tin-doped GaAs (F-43m) with a dopant concentration of 3.4×10²⁰ atoms/cm³ (1.56% of the gallium replaced), neutral dopants in a periodic supercell, undoped r2SCAN lattice parameters, without SOC | r²SCAN (remark: not checked against measurements) | impurity potential seen by electrons 0.43 eV from E<sub>C</sub> at a crystal momentum transfer of 0.96 Å⁻¹ (rms matrix element × V<sub>cell</sub>) 73 eV Å³
hydroxylated (-111) face of monoclinic-phase HfO<sub>2</sub> bearing 2.3 terminal and 2.3 bridging OH groups per square nanometer, surface Hf atom (bonded to 6 O, and to O of the adsorbate; 1.5 Å below the adsorbate-free surface's top heavy atom) beside intact adsorbed Hf(MeCp)2Me(OMe), coverage 0.76 × 10¹⁴ cm⁻² | r²SCAN+rVV10 | shortest Hf-O bond distance 2.06 Å | max. Hf-O bond distance 2.24 Å | distance from surface Hf to the bonded O atom of the adsorbate 2.14 Å
amorphous InGaZnO4 of low density (4.75 g/cm³), O atom (of a hydroxyl; neighbours Zn at 2.11 Å (which has 4 O), In at 2.24 Å (5 O), Zn at 2.25 Å (4 O); H at 0.975 Å; 0.98 Å from the defect) at interstitial H (charge +1; as a hydroxyl; nearest metals Zn at 2.4 Å, Zn at 2.4 Å, Ga at 2.7 Å, In at 2.9 Å and Zn at 3.4 Å) | LAK ΔSCF on r²SCAN geometries (remark: a learned potential made the glass; without the cell's charged background, about 0.2 eV higher per unit of positive charge) | O 1s core-level shift (CLS) from the mean O binding energy in the pristine film 1.53 eV
H-terminated InP(001)-(2×2), reaction Ga(C2H5)3(g) + H* → Ga(C2H5)2* + C2H6(g) (exchange with a surface group; the molecule's C atom bonds to the surface group's H atom, and the rest of the molecule stays on the surface) at a surface P atom, one H per dimer, 1.39 nm² cell | ωB97M-V//r²SCAN+rVV10 (remark: not checked against measurements) | activation barrier from the adsorbed state 1.23 eV | apparent activation energy (TS relative to the separated reactants) -0.09 eV | reverse barrier from the adsorbed products 1.39 eV
adsorbate-free Ru(0001), band of the antisymmetric deformation of CH3 bonded to N (mixed with the umbrella of CH3 bonded to N; the higher in wavenumber of 2 such; 15 modes per cell) at the reacting site after the step Hf(NMe2)4 → Hf(NMe2)3* + NMe2*, simulation cell of 1.0 nm² | rev-vdW-DF2 (remark: such values missed their lab check in r2SCAN+rVV10; the product may have lower forms) | intensity-weighted mean harmonic frequency 1430 cm⁻¹
the gas-phase ligand exchange Ir(acac)(CO)2 + SiH2Cl2 → IrH(CO)2 + SiHCl2OC(CH3)(CHC(CH3)(O)), acac: acetylacetonate | ωB97X-D3(BJ) | Ir-H bond length in the first product (bond formed by the reaction) 1.54 Å | Mayer bond index for the Ir-H bond formed in the first product 0.97 | partial atomic charge (Hirshfeld) on Ir in product 1 -0.01 e | Si-O distance (new bond, second product) 1.72 Å | Si-O Mayer BO (bond formed, product 2) 1.53 | Hirshfeld charge at the Si center of the second product 0.37 e
hexagonal La2O3 (space group P-3m1), vacancy of O next to a vacancy of O, charge -2, spin 1, on the O site with 6 La at a mean 2.73 Å and the O site with 4 La at a mean 2.39 Å, about Cs symmetry, nucleus: O with 4 La at 2.32 to 2.43 Å, 4.58 Å from the atom with the most spin, mean of 2 alike | HSE06 | ¹⁷O principal hyperfine coupling constant (smallest in magnitude) 0.63 MHz | ¹⁷O HFC principal value A<sub>ii</sub> (second largest in magnitude) 1.84 MHz | ¹⁷O principal hyperfine coupling constant (largest in magnitude) -4.59 MHz | A<sub>iso</sub>^core(¹⁷O) 1.01 MHz
Si(001) surface with a 2×1 surface unit cell and Cl termination, reaction SiH2(g) + Cl* → SiH2Cl* (insertion in a surface bond) at a surface Ge atom next to Si, surface supercell of 2.36 nm² | r²SCAN+rVV10 (remark: not checked against measurements; a higher saddle may lie on the way; a lower path may exist) | activation barrier from the adsorbed state 1.13 eV | reverse activation energy 2.50 eV
amorphous Al<sub>2</sub>O<sub>3</sub> with 7.2 OH per 100 Å² of surface, reaction O-H* + InMe3 → O-InMe2* + CH4 (InMe3 = trimethylindium), surface cell area 1.11 nm², p = 10 Pa | transition-state theory on r²SCAN+rVV10 (remark: this method missed its lab check on sticking probabilities; includes a surface proton's move; one patch of a glass that a learned potential made; the slab has a lower form; with estimated vibrations) | log10 of the net turnover frequency in s⁻¹ at 150 °C, neglecting competing reactions 4.3 | log10 of the net turnover frequency in s⁻¹ at 250 °C, neglecting competing reactions 4.3 | log10 of the net turnover frequency in s⁻¹ at 350 °C, neglecting competing reactions 4.2 | log10 of the net turnover frequency in s⁻¹ at 450 °C, neglecting competing reactions 4.2
B20 PdAl, structure optimized with r2SCAN | LAK | specific Sharvin conductance, (001) plane 0.417 ×10¹⁵ S/m² | specific Sharvin conductance, (110) plane 0.405 ×10¹⁵ S/m² | specific Sharvin conductance, (111) plane 0.420 ×10¹⁵ S/m²
gas-phase reaction ZrF4(SMe2) → ZrF4 + Me2S | ωB97M(2)//PBE0-D3(BJ) (remark: not checked against measurements) | bond dissociation enthalpy (BDE) at 298 K 70.4 kJ mol⁻¹
cyclo-[CH(SiI<sub>3</sub>)CHCHCHCH] on Si-terminated NbSi<sub>2</sub>(10-12) | rev-vdW-DF2 (remark: this method missed its lab check) | binding energy to the surface (negative if bound) -1.59 eV | energy of formation from HI(g), SiH<sub>4</sub>(g), CH<sub>4</sub>(g) and H<sub>2</sub>(g) 2.23 eV
gas-phase reaction [ZnCl(NMe2)]2 → 2 ZnCl(NMe2) | a collision-limit estimate on CCSD(T)//PBE0-D3(BJ) (remark: not checked against measurements) | log₁₀ of the upper-bound high-pressure-limit rate coefficient in s⁻¹ at 200 °C -1.7 | log₁₀ of the upper-bound high-pressure-limit rate coefficient in s⁻¹ at 300 °C 2.0 | log₁₀ of the upper-bound high-pressure-limit rate coefficient in s⁻¹ at 400 °C 4.6
clean Si(001)-2×1, reaction SiH4(g) → SiH3* + H* (dissociative adsorption) at neighbouring atoms of two dimers in one row (bare Si and bare Si), 2.36 nm² cell | transition-state theory on r²SCAN+rVV10 (remark: this method missed its lab check on barriers; a state with two lone dangling bonds may have a lower, spin-polarized form) | base-10 logarithm of the rate constant (s⁻¹) at 800 °C, with the adsorbed state as the initial state 10.7 | base-10 logarithm of the rate constant (s⁻¹) at 1000 °C, with the adsorbed state as the initial state 10.9
CH<sub>3</sub>NCH<sub>2</sub>CH(a) → CH<sub>3</sub>N(a) + CH<sub>2</sub>CH(a), NiSi(111), Ni/Si termination | RPBE//rev-vdW-DF2 (remark: not checked against measurements) | reaction energy with each species adsorbed separately -0.51 eV
amorphous In-Ga-Zn oxide (In:Ga:Zn = 1:1:2), O atom (bonded to 2 In and 2 Zn; 3.09 Å from the defect) at an O vacancy (charge 0; the missing O was bonded to 1 In and 3 Zn; nearest metals In at 1.6 Å, Zn at 1.8 Å, Zn at 2.3 Å, Zn at 2.4 Å and Ga at 3.6 Å) | r²SCAN (remark: not checked against measurements; a learned potential made the glass; with the core hole its sign may differ) | initial-state chemical shift of the O 1s binding energy from its mean in the defect-free film -0.15 eV | initial-state O 1s core-level binding energy shift relative to the same atom in the defect-free structure 0.01 eV
gas-phase dissociative electron attachment e⁻ + Ti(NMe2)2(OH)2 → Ti(NMe2)2(OH) + OH⁻ | ωB97M-V//ωB97X-D3(BJ) (remark: not checked against measurements) | thermodynamic energy threshold E<sub>thr</sub> at 0 K 2.97 eV
Si–H bond scission by HF(aq) in the SiH<sub>2</sub>(GeH<sub>3</sub>)–H cluster model of SiGe, microsolvated by 3 extra waters, 1 mol/L etchant, associative route | B3LYP-D4/C-PCM (remark: this method missed its lab check) | Gibbs free energy rise ΔG (25 °C, between the two barrier-defining points of ωB97M-V) 96.1 kJ mol⁻¹
α-cristobalite SiO2(101) with 4.9 single silanols per nm², band of the O-H stretch of weakly hydrogen-bonded OH bonded to Si (one mode per cell) at the reacting site after the step O-H* + GaMe3 → O-GaMe2* + CH4, 1.6 nm² cell | PBEsol (remark: such values missed their lab check in r2SCAN+rVV10; the product may have lower forms) | harmonic frequency 3380 cm⁻¹
intermediate in the aqueous oxidation of the Ge-H bond of GeH(GeH3)F-H (a cluster model of germanium) by H2O2, 3 further explicit waters, etchant at 1 mol/L, multistep oxidation; at this point: adduct | ωB97M-V/SMD//B3LYP-D4 | Wiberg index of the scissile Ge–H bond to the leaving group 0.94 | charge of the central Ge in Knizia's intrinsic atomic orbital scheme 0.70 e | partial charge on the leaving hydrogen from intrinsic atomic orbital analysis -0.10 e | Wiberg bond index of the newly formed Ge–O bond 0.45
electron-impact ion-pair formation from gas-phase CF<sub>3</sub>CHF giving C<sub>2</sub>HF<sub>3</sub>⁺ and F⁻, parent molecule: 1,2,2,2-tetrafluoroethyl radical | B2GP-PLYP-D3(BJ)//ωB97X-D3(BJ) (remark: not checked against measurements) | thermodynamic energy threshold E<sub>thr</sub> at 0 K 9.41 eV
bare W(110), tetrakis(ethylmethylamido)hafnium adsorbed on a full inhibitor layer of butanethiol (bound by BuSH → C4H9* + S* + ½ H2; 2.7 per nm²), less one molecule per cell,, 1.48 nm² cell, gas at 10 Pa | transition-state theory on optB88-vdW//r²SCAN+rVV10 (remark: not checked against measurements; with estimated vibrations) | common logarithm of the fraction of sites occupied by the intact molecule at equilibrium at 250 °C, disregarding reactions -3.9
the aqueous cleavage of the Si-O bond of Si(CH3)3-OSiH3 (a cluster model of a low-k organosilicate) by F⁻, 3 further explicit waters, etchant at 1 mol/L, associative path | PBE0-D3(BJ)/SMD//B3LYP-D4 (remark: this method missed its lab check; the change with temperature is unreliable) | log10 of the Eyring rate constant per bond (s⁻¹) at 80 °C and 1 M etchant -3.0
amorphous As2Se3, reaction As-As + H2O → As-OH + H-As of one molecule with one As-As bond, at one 2.57 Å bond picked as typical, with the attacked As bonded to 2 Se and 1 As, and the leaving As to 2 Se and 1 As at angles of 96° and 97° to the bond, with the molecule beside it, before it reacts | r²SCAN+rVV10 (remark: a learned potential made the glass) | Bader atomic charge Q of the attacked arsenic centre 0.35 e | Bader charge on the leaving As atom 0.40 e | Bader charge on the O atom of the molecule -1.26 e | Bader charge of the transferred hydrogen 0.60 e
organosilicate glass (SiCOH) with CH3/Si = 2/3 (Si<sub>27</sub>C<sub>18</sub>O<sub>45</sub>H<sub>54</sub> model), reaction Si-O + H2 → Si-H + H-O of one molecule with one Si-O bond, for a single Si–O bond of 1.64 Å chosen as representative, the attacked Si having 3 O and 1 C nearest neighbours and the leaving O having 2 Si subtending 138°, molecule adjacent prior to reaction | r²SCAN+rVV10 (remark: the glass is a bond-switching model) | Bader atomic charge Q of the attacked silicon centre 3.15 e | Bader charge on the leaving O atom -1.65 e | Bader charge of the molecule-derived attacking H 0.02 e | Bader charge of the transferred hydrogen -0.02 e
AlN(0001) with 0.75 ML NH<sub>2</sub> and 0.25 ML NH<sub>3</sub> on the surface Al atoms, after the reaction N-H* + MoOCl<sub>4</sub> → N-MoOCl<sub>3</sub>* + HCl, H2 adsorbed, supercell area of 1.00 nm² | transition-state theory on r²SCAN+rVV10 (remark: not checked against measurements; the polar slab has an unscreened field; the precursor's own reaction is doubtful; the reference surface relaxed to a lower form) | log10 of the frequency factor for molecular desorption in s⁻¹ at 250 °C 12.5 | log10[k<sub>des</sub>,mol (s⁻¹)] at 150 °C 12.7 | log10[k<sub>des</sub>,mol (s⁻¹)] at 250 °C 12.7 | log10[k<sub>des</sub>,mol (s⁻¹)] at 350 °C 12.6 | log10[k<sub>des</sub>,mol (s⁻¹)] at 450 °C 12.6
clean TiN(100), reaction Et2S → C4H9S* + H* (by C-H scission, with the H going to the surface's N; Et2S = diethyl sulfide), supercell area of 1.16 nm² | rev-vdW-DF2//r²SCAN+rVV10 (remark: r2SCAN+rVV10 missed its lab check on barriers) | E<sub>a</sub> from the adsorbed state 1.24 eV | apparent barrier (transition state vs. separated reactants) 0.30 eV
an adlayer of SiCl on Mo(111), 1.2 nm² cell | r²SCAN+rVV10//rev-vdW-DF2 | E<sub>f</sub>/adsorbate (mean) at 0.8 per nm², gas references SiH<sub>4</sub>, HCl and H<sub>2</sub> -2.91 eV | E<sub>f</sub>/adsorbate (mean) at 5.8 per nm², gas references SiH<sub>4</sub>, HCl and H<sub>2</sub> -3.28 eV | E<sub>f</sub>/adsorbate (mean) at 6.7 per nm², gas references SiH<sub>4</sub>, HCl and H<sub>2</sub> -3.09 eV | E<sub>f</sub>/adsorbate (mean) at 7.5 per nm², gas references SiH<sub>4</sub>, HCl and H<sub>2</sub> -2.96 eV | E<sub>f</sub>/adsorbate (mean) at 10.0 per nm², gas references SiH<sub>4</sub>, HCl and H<sub>2</sub> -2.53 eV | E<sub>f</sub>/adsorbate (mean) at 10.8 per nm², gas references SiH<sub>4</sub>, HCl and H<sub>2</sub> -2.41 eV
gaseous WCl5(OH), name: pentachloro(hydroxo)tungsten | ωB97X-D3(BJ) | widest Cl–W–O angle 169 °
gas-phase OH⁺ formation via e⁻ + InCl(OH) → InCl + OH⁺ + 2e⁻ | ωB97M-V//ωB97X-D3(BJ) (remark: not checked against measurements) | thermodynamic energy threshold E<sub>thr</sub> at 0 K 14.59 eV
gas-phase dissociation SeH(NEtMe) → Se(NEtMe) + H | ωB97M-V//ωB97X-D3(BJ) (remark: not checked against measurements) | bond strength (BDE, 0 K) 2.71 eV
tetragonal (P42/nmc) ZrO2 with Ba on 3.12% of the cation sites and compensating vacancies on 1.56% of the O sites, clamped to the polar phase's (111) plane at +1% biaxial strain, in its own lowest orientation, one quasi-random Zr31BaO63 cell | LDA (remark: not checked against measurements; the tetragonal cell is distorted, and is tetragonal only on average) | shortest cell edge in the pseudocubic setting 5.073 Å | intermediate pseudocubic lattice constant 5.090 Å | length of the longest pseudocubic cell edge 5.144 Å